DFT results

Crystal, Space group, System, Method, Remark, Result
MgInAlF₆, P312, -, r2SCAN, -, wavenumber of the highest-lying longitudinal polar phonon 683 cm^-1
BaNi4O8, R-3m, -, r²SCAN+U, -, percentage lattice strain Δa/a at 1% volume dilatation 0.24; axial strain εc (%) at a volume strain of 1% 0.52
Mn2FeWO6, P1, at 300 K, r²SCAN+U, -, ω at 50% κph accumulation (100 nm grains) 64 cm^-1; ω at 90% κph accumulation (100 nm grains) 203 cm^-1
AlGeP, P3m1, -, r2SCAN, signs depend on the cell's orientation, 33 component of the linear electro-optic tensor r 0.88 pm/V; 13 component of the linear electro-optic tensor r -0.37 pm/V; 51 component of the linear electro-optic tensor r -0.27 pm/V; 22 component of the linear electro-optic tensor r 0.04 pm/V
MnOF, C2/m, for T = 300 K, r²SCAN+U, -, "κ_lat (a axis) 5.4 W/mK; κL,b 19 W/mK; c-axis lattice thermal conductivity 23 W/mK"
BaTeS3, Pnma, holes, HSE06 + SOC, -, Seebeck coefficient α for a doping density of 1e+18/cm³ at 900 K 754 μV/K; Seebeck coefficient α for a doping density of 1e+19/cm³ at 900 K 556 μV/K; Seebeck coefficient α for a doping density of 1e+20/cm³ at 900 K 359 μV/K; Seebeck coefficient α for a doping density of 1e+21/cm³ at 900 K 169 μV/K
CdCN₃H₆I₃, Cc, p-type carriers, r²SCAN + SOC, -, Seebeck coefficient α for a doping density of 1e+18/cm³ at 900 K 729 μV/K; Seebeck coefficient α for a doping density of 1e+19/cm³ at 900 K 530 μV/K; Seebeck coefficient α for a doping density of 1e+20/cm³ at 900 K 332 μV/K; Seebeck coefficient α for a doping density of 1e+21/cm³ at 900 K 134 μV/K
Ge₃Si, P4̄m2, -, r2SCAN, without LO-TO splitting, highest phonon wavenumber at q = 0 (without LO–TO splitting) 402 cm^-1
Ca₄Cu₃Zn, Pmm2, -, r2SCAN, -, critical temperature Tc (Coulomb pseudopotential μ* = 0.10) 0.00 K; critical temperature Tc (Coulomb pseudopotential μ* = 0.16) 0.00 K
Cu2BeSiS4, I-42m, holes, HSE06 + SOC, -, Seebeck coefficient α for a doping density of 1e+18/cm³ at 900 K 730 μV/K; Seebeck coefficient α for a doping density of 1e+19/cm³ at 900 K 532 μV/K; Seebeck coefficient α for a doping density of 1e+20/cm³ at 900 K 338 μV/K; Seebeck coefficient α for a doping density of 1e+21/cm³ at 900 K 171 μV/K
SmMg2H7, P41212, -, r2SCAN, 4f levels left out, calculated band gap 2.84 eV
LiInRh₄O₈, F4̄3m, -, r2SCAN, signs depend on the cell's orientation, clamped-ion electro-optic coefficient r41 -1.29 pm/V
lithium ethanethiolate, P2₁/c, p-type carriers, HSE06 + SOC, -, Seebeck coefficient α for a doping density of 1e+18/cm³ at 300 K 748 μV/K; Seebeck coefficient α for a doping density of 1e+19/cm³ at 300 K 550 μV/K; Seebeck coefficient α for a doping density of 1e+20/cm³ at 300 K 352 μV/K; Seebeck coefficient α for a doping density of 1e+21/cm³ at 300 K 154 μV/K
MgSnAsP, Cc, -, HSE06 + SOC, -, intrinsic Seebeck coefficient at 900 K -566 μV/K
Sr₂P₂TeO₉, P1̄, for T = 600 K, r2SCAN, -, ω at 50% κph accumulation (100 nm grains) 49 cm^-1; ω at 90% κph accumulation (100 nm grains) 314 cm^-1
MnRh₄Zn₃, Pmmm, -, PBEsol, -, electrical resistivity at 300 K 13.0 uOhm cm
KAs₄O₆I, P6/mmm, -, r²SCAN+rVV10 and r²SCAN, -, mean energy of the longitudinal polar phonons 37 meV
Hf₂RuPdSb₂, I4̄2d, -, r2SCAN, -, rms vibrational amplitude of hafnium in the c direction at 298 K 0.063 Å; rms vibrational amplitude of hafnium in a direction perpendicular to c at 298 K 0.064 Å; rms vibrational amplitude of ruthenium in the c direction at 298 K 0.061 Å; rms vibrational amplitude of ruthenium in a direction perpendicular to c at 298 K 0.062 Å; rms vibrational amplitude of palladium in the c direction at 298 K 0.069 Å; rms vibrational amplitude of palladium in a direction perpendicular to c at 298 K 0.068 Å
rhombohedral BiI3, R-3, -, r²SCAN+rVV10, -, "constant-volume specific heat (Cv, 298 K) 0.167 kJ/(kg K)"
Ce₃AgSiS₇, P6₃, for T = 600 K, r2SCAN, -, median free path ℓ of the phonons that carry heat 13 nm; median heat-carrier speed 2.3 km s⁻¹; κ-weighted median phonon relaxation time 6.2 ps
K₂Pb₂O₃, I2₁3, free carriers (electrons), r²SCAN + SOC, -, maximum PF/τ at 300 K 3.1 ×10¹⁰ W/(m K² s); maximum PF/τ at 600 K 11 ×10¹⁰ W/(m K² s); maximum PF/τ at 900 K 21 ×10¹⁰ W/(m K² s)
TiS₅, Cmcm, -, r²SCAN+rVV10, -, cell volume per atom 20.3 A^3/atom
zirconium diselenide, R3̄m, -, r²SCAN+rVV10, -, vib. free energy (50 K) 27 meV atom⁻¹; vib. free energy (100 K) 22 meV atom⁻¹; vib. free energy (200 K) 0.0 meV atom⁻¹; vib. free energy (298 K) -33 meV atom⁻¹; vib. free energy (600 K) -177 meV atom⁻¹; vib. free energy (1000 K) -428 meV atom⁻¹
Ba₂CoMoO₆, Fm3̄m, -, r²SCAN+U, -, √⟨u²⟩ per Cartesian component for Ba at 0 K 0.035 Å; √⟨u²⟩ per Cartesian component for Co at 0 K 0.040 Å; √⟨u²⟩ per Cartesian component for Mo at 0 K 0.030 Å; √⟨u²⟩ per Cartesian component for O at 0 K 0.058 Å
KPtIO₆, P312, for T = 600 K, r2SCAN, -, median free path ℓ of the phonons that carry heat 14 nm; median heat-carrier speed 2.8 km s⁻¹; κ-weighted median phonon relaxation time 5.7 ps
SrGd₂Al₂O₇, I4/mmm, -, r2SCAN, without LO-TO splitting, highest phonon wavenumber at q = 0 (without LO–TO splitting) 715 cm^-1
TlLuS₂, R3̄m, free carriers (electrons), HSE06 + SOC, -, Seebeck coefficient α for a doping density of 1e+18/cm³ at 300 K -559 μV/K; Seebeck coefficient α for a doping density of 1e+19/cm³ at 300 K -362 μV/K; Seebeck coefficient α for a doping density of 1e+20/cm³ at 300 K -174 μV/K; Seebeck coefficient α for a doping density of 1e+21/cm³ at 300 K -48 μV/K
Cs₃PtH₅, P4/mbm, -, r2SCAN, -, strongest IR peak position 1647 cm^-1; intensity of the strongest infrared line 2899 km/mol; total infrared intensity 9193 km/mol; wavenumber of the highest-lying longitudinal polar phonon 1712 cm^-1
CuZnCr₄Se₈, F4̄3m, for T = 300 K, r2SCAN, -, ω at 50% κph accumulation (100 nm grains) 62 cm^-1; ω at 90% κph accumulation (100 nm grains) 132 cm^-1
InGeO₃, P3̄1m, p-type carriers, HSE06 + SOC, -, Seebeck coefficient α for a doping density of 1e+18/cm³ at 900 K 728 μV/K; Seebeck coefficient α for a doping density of 1e+19/cm³ at 900 K 530 μV/K; Seebeck coefficient α for a doping density of 1e+20/cm³ at 900 K 334 μV/K; Seebeck coefficient α for a doping density of 1e+21/cm³ at 900 K 155 μV/K
chalcopyrite silver indium telluride, -, -, r²SCAN+rVV10, -, rms vibrational amplitude of silver in the c direction at 298 K 0.183 Å; rms vibrational amplitude of silver in a direction perpendicular to c at 298 K 0.187 Å; rms vibrational amplitude of indium in the c direction at 298 K 0.133 Å; rms vibrational amplitude of indium in a direction perpendicular to c at 298 K 0.140 Å; rms vibrational amplitude of tellurium in the c direction at 298 K 0.141 Å; rms vibrational amplitude of tellurium in a direction perpendicular to c at 298 K 0.136 Å
arsenopyrite-type RuSbTe, P21/c, -, r2SCAN, -, vib. free energy (50 K) 30 meV atom⁻¹; vib. free energy (100 K) 27 meV atom⁻¹; vib. free energy (200 K) 9 meV atom⁻¹; vib. free energy (298 K) -20 meV atom⁻¹; vib. free energy (600 K) -152 meV atom⁻¹; vib. free energy (1000 K) -386 meV atom⁻¹